Simulation summary

## trigonal RhCoCu2Al6 in #156, (11-20) surface, d_slab = 6.1 Å
HSE03 results
work function: 4.6 eV

## orthorhombic W7Ag in #65, (010) surface, d_slab = 8.9 Å
HISS results
work function: 4.8 eV

## tetragonal Th2Ge in #140, (101) surface, d_slab = 11.6 Å
N12 results
work function: 2.7 eV

## rhombohedral TaBSe in #166, nanosheet, 2-layer-thick film
r²SCAN results
remark: doubtful
work function: 4.8 eV

## tetragonal Sc2CoAl4Ge2 in #139, (100) surface, d_slab = 8.0 Å
MS-B86bl results
work function: 4.1 eV

## monoclinic IrSb2 in #14, (001) surface, d_slab = 6.1 Å
GGA-PBEsol results
work function: 4.2 eV

## Fe10Si, (100) thin film, slab thickness of about 10 Å
optPBE-vdW results
work function: 4.3 eV

## monoclinic Bi3TeSe3 in #11, (010) surface, d_slab = 10.1 Å
HSE results
work function: 4.1 eV

## tetragonal Zr4AgZn in #123, (110) surface, d_slab = 9.2 Å
BEEF-vdW results
work function: 4.1 eV

## PdNiAuIn2 in P3m1, (11-20) surface, 8.7 Å film
r²SCAN results
work function: 4.4 eV

## orthorhombic MoIr2 in #62, (100) surface, d_slab = 9.5 Å
r²SCAN+SOC results
work function: 4.9 eV

## tetragonal LuFeNO in #123, (110) surface, d_slab = 4.6 Å
GGA-PBEsol results
work function: 3.0 eV

## tetragonal PdIn4 in #125, (001) surface, d_slab = 17.4 Å
GGA-PBEsol results
work function: 3.8 eV

## Ru3Co2Ni2 in R-3m, (10-11) surface, 8.9 Å film
BEEF-vdW results
remark: doubtful
work function: 4.9 eV

## tetragonal TiRh5Zn2 in #139, (100) surface, d_slab = 3.9 Å
GGA-PBEsol results
work function: 4.9 eV

## monoclinic Ga2Al3O8 in #12, (100) surface, d_slab = 13.5 Å
r²SCAN results
work function: 7.1 eV